Calculated properties

crystal; space group; method; mean atomic volume [A^3/atom]
Au3YP2; Fd-3m; r2SCAN+rVV10; 19.4
CaSnC2O6; P21/c; r2SCAN; 12.6
dolomite-type BaSnB2O6; -; HSE06; 12.9
BiGeRuO7; C2; r2SCAN+rVV10; 12.4
PtAgC; P3m1; r2SCAN; 15.2
IrMg3O6; R-3; HSE06; 10.8
Cr3Zr2Si5; Ima2; r2SCAN; 15.5
MoCrF7; C2/c; r2SCAN+U+rVV10; 14.3
Mg4VO5; I4/mmm; r2SCAN; 9.4
InCoTeO5; P3; r2SCAN+U+rVV10; 12.4
ZrY2GeTe6; Fdd2; r2SCAN+rVV10; 32.9
Au3SeF; P-1; r2SCAN+rVV10; 19.0